First-principles data

CoAl3O6 (cobalt aluminum oxide) (No. 146)
functional: r2SCAN+U shifted to the HSE06 gap
ordinary index no at 589 nm (E ⊥ c): 1.97
refractive index nc at 589 nm: 1.96

Tl2CrPu3O12 (C2/m)
functional: r2SCAN shifted to the HSE06 gap
RI at 589 nm (57° from the c axis): 2.81
refractive index at 589 nm in a direction 26° from the a axis: 3.10
refractive index n along [010] at λ = 589 nm: 3.31

NaYZn2F8 (sodium yttrium zinc fluoride) (No. 97)
functional: r2SCAN shifted to the HSE06 gap
ordinary index no at 589 nm (E ⊥ c): 1.49
refractive index nc at 589 nm: 1.50

KGd(CO3)F2 (No. 70)
functional: r2SCAN shifted to the HSE06 gap
index of refraction along a at a wavelength of 589 nm: 1.62
refractive index n along [010] at λ = 589 nm: 1.54
refractive index nc at 589 nm: 1.63

TlNdBr4 (thallium neodymium bromide) (No. 15)
functional: r2SCAN+rVV10 shifted to the HSE06 gap
RI at 589 nm (24° from the c axis): 1.92
refractive index at 589 nm in a direction 48° from the a axis: 1.97
refractive index n along [010] at λ = 589 nm: 2.02

NaSr2AcS4 (sodium strontium actinium sulfide) (No. 10)
functional: r2SCAN+rVV10 shifted to the HSE06 gap
refractive index at 589 nm in a direction 40° from the a axis: 2.19
refractive index n along [010] at λ = 589 nm: 2.21
RI at 589 nm (21° from the c axis): 2.24

RbMgCd3Sb3 (rubidium magnesium cadmium antimonide) (No. 25)
functional: r2SCAN+rVV10 shifted to the HSE06 gap
index of refraction along a at a wavelength of 589 nm: 4.61
refractive index n along [010] at λ = 589 nm: 4.42
refractive index nc at 589 nm: 4.54

NaAg2SnF8 (sodium silver tin fluoride) (No. 10)
functional: r2SCAN+rVV10 shifted to the HSE06 gap
refractive index n along [010] at λ = 589 nm: 0.47
refractive index at 589 nm in a direction 16° from the a axis: 1.50
RI at 589 nm (23° from the c axis): 1.56

C2H5CuINS (P31c)
functional: r2SCAN+rVV10 shifted to the HSE06 gap
ordinary index no at 589 nm (E ⊥ c): 2.09
refractive index nc at 589 nm: 1.93

(C4H4N2)(C6H2O2F4) (No. 2)
functional: r2SCAN+rVV10 shifted to the HSE06 gap
refractive index at 589 nm in a direction 6° from the a axis: 1.52
n (λ = 589 nm, E at 23° to b): 1.81
RI at 589 nm (22° from the c axis): 1.89

CuC4NH3I (P-1)
functional: r2SCAN+rVV10 shifted to the HSE06 gap
refractive index at 589 nm in a direction 9° from the a axis: 2.26
n (λ = 589 nm, E at 22° to b): 2.43
refractive index at 589 nm nearly normal to the ab plane: 2.56

Tm5Ru2O12 (thulium ruthenium oxide) (No. 12)
functional: r2SCAN shifted to the HSE06 gap
refractive index nc at 589 nm: 2.19
n(589 nm) for E ⊥ bc: 2.45
refractive index n along [010] at λ = 589 nm: 2.69

MgRh2IrO6 (magnesium rhodium iridium oxide) (No. 146)
functional: r2SCAN shifted to the HSE06 gap
ordinary index no at 589 nm (E ⊥ c): 3.20
refractive index nc at 589 nm: 2.65

Na4OsH6 (R-3c)
functional: r2SCAN shifted to the HSE06 gap+SOC
ordinary index no at 589 nm (E ⊥ c): 1.94
refractive index nc at 589 nm: 1.96

α-ZnMoO4
functional: r2SCAN shifted to the HSE06 gap
RI at 589 nm (27° from the c axis): 2.01
n (λ = 589 nm, E at 55° to b): 2.02
n (λ = 589 nm, E at 36° to b): 2.04

SrGeO3 (C2/c)
functional: r2SCAN shifted to the HSE06 gap
RI at 589 nm (30° from the c axis): 1.73
refractive index n along [010] at λ = 589 nm: 1.75
refractive index at 589 nm in a direction 40° from the a axis: 1.76

Tl3Ho2BiTe6 (C2/m)
functional: r2SCAN+rVV10 shifted to the HSE06 gap
refractive index n along [010] at λ = 589 nm: 4.38
RI at 589 nm (43° from the c axis): 4.41
refractive index at 589 nm in a direction 25° from the a axis: 4.86

Aurivillius-phase BaBi2Nb2O9
functional: r2SCAN shifted to the HSE06 gap
ordinary index no at 589 nm (E ⊥ c): 2.44
refractive index nc at 589 nm: 2.39

TbCrO3 (terbium chromium oxide) (No. 62)
functional: r2SCAN+U shifted to the HSE06 gap
index of refraction along a at a wavelength of 589 nm: 2.16
refractive index n along [010] at λ = 589 nm: 2.13
refractive index nc at 589 nm: 2.15

C37H28O4 (No. 82)
functional: r2SCAN+rVV10 shifted to the HSE06 gap
ordinary index no at 589 nm (E ⊥ c): 1.89
refractive index nc at 589 nm: 1.77

RuSbAs (No. 31)
functional: r2SCAN shifted to the HSE06 gap
index of refraction along a at a wavelength of 589 nm: 4.41
refractive index n along [010] at λ = 589 nm: 4.84
refractive index nc at 589 nm: 5.04

K3SmTm2S6 (potassium samarium thulium sulfide) (No. 12)
functional: r2SCAN+rVV10 shifted to the HSE06 gap
refractive index along c* at a wavelength of 589 nm: 2.17
refractive index n along [010] at λ = 589 nm: 2.30
index of refraction along a at a wavelength of 589 nm: 2.30

VF4 (vanadium fluoride) (No. 65)
functional: r2SCAN+U+rVV10 shifted to the HSE06 gap
index of refraction along a at a wavelength of 589 nm: 1.52
refractive index n along [010] at λ = 589 nm: 1.89
refractive index nc at 589 nm: 1.65

Cs3Na3CdCl8 (R-3m)
functional: r2SCAN+rVV10 shifted to the HSE06 gap
ordinary index no at 589 nm (E ⊥ c): 1.64
refractive index nc at 589 nm: 1.65

Ba4TeSe2S (Imma)
functional: r2SCAN+rVV10 shifted to the HSE06 gap
index of refraction along a at a wavelength of 589 nm: 2.37
refractive index n along [010] at λ = 589 nm: 2.37
refractive index nc at 589 nm: 2.36

BiCuOS (P4/nmm)
functional: r2SCAN shifted to the HSE06 gap
ordinary index no at 589 nm (E ⊥ c): 3.50
refractive index nc at 589 nm: 3.54

ordered Sr0.5Ca0.5SnS2 (No. 10)
functional: r2SCAN+rVV10 shifted to the HSE06 gap
refractive index at 589 nm nearly normal to the ab plane: 3.06
refractive index n along [010] at λ = 589 nm: 3.09
refractive index at 589 nm in a direction 3° from the a axis: 3.10

Ca2MnCrO6 (calcium manganese chromium oxide) (No. 2)
functional: r2SCAN+U shifted to the HSE06 gap
refractive index at 589 nm in a direction 31° from the a axis: 2.95
n (λ = 589 nm, E at 32° to b): 3.03
RI at 589 nm (15° from the c axis): 3.65

Mg3Cr4(PO4)6 (P-1)
functional: r2SCAN+U shifted to the HSE06 gap
refractive index at 589 nm in a direction 49° from the a axis: 1.75
n (λ = 589 nm, E at 14° to b): 1.78
RI at 589 nm (30° from the c axis): 1.79

K(UO2)2(C2O4)2(OH)·2H2O (No. 11)
functional: r2SCAN+U shifted to the HSE06 gap
refractive index n along [010] at λ = 589 nm: 1.63
refractive index at 589 nm in a direction 40° from the a axis: 1.65
RI at 589 nm (31° from the c axis): 1.73

SmOI (No. 129)
functional: r2SCAN+rVV10 shifted to the HSE06 gap
ordinary index no at 589 nm (E ⊥ c): 2.23
refractive index nc at 589 nm: 2.11

Li2MgVO4 (P2/m)
functional: r2SCAN+U shifted to the HSE06 gap
RI at 589 nm (47° from the c axis): 1.90
refractive index n along [010] at λ = 589 nm: 2.02
refractive index at 589 nm in a direction 29° from the a axis: 2.20